Calculated properties

- hydroxylated (-111) face of monoclinic-phase HfO2 bearing 2.3 terminal and 2.3 bridging OH groups per square nanometer, surface Hf atom (bonded to 6 O, and to F of the adsorbate; 1.9 Å below the adsorbate-free surface's top heavy atom) beside intact adsorbed CH2F2, adsorbed at an areal density of 0.76/nm²: r²SCAN+rVV10 shortest bond length Hf-O 2.01 Å, longest bond length Hf-O 2.23 Å, bond length Hf-F (to the adsorbate) 2.37 Å